Simulation summary

VGeO4 [I41md] was studied in HSE06 hybrid DFT, where its calculated energy gap equals 2.7 eV.